Calculated properties

Task: estimate the PET-OMAD-S (machine-learned potential) result for Ag2ZnGeSe4 [Pmn21].
Answer: E$_f$ -0.3 eV/atom

Q: What does r2SCAN+D3(BJ) give for monoclinic AuSn$_2$Sb$_3$ [Cm, No. 8] (Cm-type ordering) (remark: doubtful: it includes the strain energy of another functional's geometry)?
A: The E$_f$ is 0.0 eV/atom.

Q: What does r2SCAN give for SrSc4Ga5 [P4/mmm]?
A: The E$_f$ is -0.6 eV/atom.

Task: estimate the MACE-MPA-0 (machine-learned potential) result for tetragonal BeZnPb$_2$As$_4$ [I-42m, No. 121].
Answer: E$_f$ 0.0 eV/atom

Q: What does MACE-MPA-0 (machine-learned potential) give for Pt4CoRhCu8 [P2/m]?
A: The E$_f$ is -0.1 eV/atom.

Q: What does rev-vdW-DF2 give for trigonal Sr$_2$TeCl$_2$ [P-3m1, No. 164]?
A: The E$_f$ is -2.3 eV/atom.

Task: estimate the TM result for Ga3Al5P7As [R3m] (remark: doubtful: it includes the strain energy of another functional's geometry).
Answer: E$_f$ -0.4 eV/atom

Task: estimate the TM result for hexagonal Ba$_3$Sb$_2$P [P-62m, No. 189].
Answer: E$_f$ -1.0 eV/atom

Task: estimate the AM05 result for trigonal HgZn$_2$S$_2$Te [P3m1, No. 156] (remark: doubtful: it includes the strain energy of another functional's geometry).
Answer: E$_f$ -0.4 eV/atom

Task: estimate the r2SCAN result for trigonal NaRhS$_2$ [P-3m1, No. 164].
Answer: E$_f$ -1.0 eV/atom

Q: What does LDA give for trigonal In$_2$NP [P3m1, No. 156] (remark: doubtful: it includes the strain energy of another functional's geometry)?
A: The E$_f$ is -0.1 eV/atom.

Q: What does r2SCAN give for orthorhombic Cu$_2$NiSn$_3$ [Cmmm, No. 65]?
A: The E$_f$ is 0.0 eV/atom.